Calculated properties

Ca2Si2AsP2Br3 (Cm)
functional: DFT (PBEsol)
formation enthalpy: -0.71 eV atom⁻¹